DFT results

r²SCAN run on LiTiCoH6 [F-43m, #216] finished: volume magnetization μ_0M = 0.39 T
r2SCAN+rVV10 shifted to the HSE06 gap run on Se3S2 [Cc, #9] finished: calculated absorption edge offset above E_g = 0.16 eV, photon energy hν at the 10 per micron onset of direct absorption = 2.63 eV, coefficient of direct absorption for 589 nm light = 0.00 per μm, theoretical maximum power conversion efficiency of a 0.5 μm thick solar cell from direct absorption = 10.4 %